Computed values

the decomposition of surface-bound CH<sub>3</sub>CH<sub>2</sub>I to surface-bound CH<sub>2</sub>CH<sub>2</sub>I and H on Mo(110) with 5.3 coadsorbed Br atoms per nm² (1.12 nm² cell) was studied in optB88-vdW//rev-vdW-DF2 (remark: the same calculation in rev-vdW-DF2 missed its lab check on clean surfaces' barriers; the layer rearranges into a higher form than its reference, and a lower one may exist; any barrier to entering the layer is left out; the saddle is mainly another motion than the bond's breaking; further bonds break past the saddle), where its apparent activation barrier, referenced to the gas-phase reactant equals -0.63 eV.
Within r²SCAN+rVV10//rev-vdW-DF2, the reaction AlH3(N(CH3)3)* → AlH2(N(CH3)3)* + H* on Al-terminated γ-TiAl(110) precovered with 7.3 Br per nm² (1.37 nm² cell) (remark: the same calculation in rev-vdW-DF2 missed its lab check on clean surfaces' barriers; the layer has a lower arrangement that the search missed; the surface itself rearranges; counts from the reactant's rearranged layer; the top may be too high, as its layer is in a higher form than the reactant's; may include a further rebuilding of the surface; any barrier to entering the layer is left out; the slab's lower magnetic state isn't used) is found to have an apparent activation barrier, referenced to the gas-phase reactant of -1.94 eV.
Within RPBE//rev-vdW-DF2, the reaction Ru(cymene)(chd)* → Ru(cymene)* + chd* on Ru(10-15) precovered with 5.9 O per nm² (1.69 nm² cell, chd: 1,3-cyclohexadiene, cymene: p-cymene) (remark: the barrier may be far too high, as the path may not begin at the reactant's lowest pose; the layer rearranges into a higher form than its reference, and a lower one may exist; the search may have missed a lower arrangement of the layer) is found to have an apparent activation barrier, referenced to the gas-phase reactant of 0.94 eV and a transition-state energy relative to that on the clean surface, both referenced to the gas phase of 2.76 eV.
Cl–H bond scission in adsorbed HCl on Rh(211) with a Cl precoverage of 5.6 × 10^14 cm⁻² (1.07 nm² cell) was studied in r²SCAN+rVV10//rev-vdW-DF2 (remark: the same calculation in rev-vdW-DF2 missed its lab check on clean surfaces' barriers; any barrier to entering the layer is left out; the slab's lower magnetic state isn't used), where its apparent activation barrier, referenced to the gas-phase reactant equals -0.56 eV.